| Crystal | Case | Theory | Remark | Result |
|---|---|---|---|---|
| a free-standing (001) film of 3 cation layers cut from polar orthorhombic (Pca21) ZrO2 | polar axis c, with 1 × (OH⁻ added on the positive face and H⁺ added on the negative face) per 27 Å² cell | HSE06 on r2SCAN+rVV10 geometries | not checked against measurements; the bare film is only metastable | H₂O uptake energy of the bare film, normalised to the number of charge pairs placed on its faces (negative if favourable) -3.027 eV |
| a free-standing (101) film of 5 cation layers cut from tetragonal (P42/nmc) HfO2 | indexed on a 3.6 × 3.6 × 5.2 Å cell, with 4 HF taken up on each face per 45 Å² cell | one-shot HSE06 on r2SCAN+rVV10 orbitals and geometries | not checked against measurements; the bare film is only metastable; it may have no barrier to the lower form; only metastable | E_ads per HF on the clean slab (negative if exothermic) -1.476 eV |
| a free-standing (100) film of 8 cation layers cut from tetragonal (P42/nmc) Hf0.5Zr0.5O2 | indexed on a 3.6 × 3.6 × 5.2 Å cell, Hf and Zr in alternate planes, with 3 × (O replaced by 2 F) on each face per 37 Å² cell | r2SCAN on r2SCAN+rVV10 geometries | not checked against measurements; the bare film is only metastable; it may have no barrier to the lower form; only metastable | surface reaction energy for HF on the bare film, per O swapped for 2 F with H₂O eliminated (negative if downhill) -2.024 eV |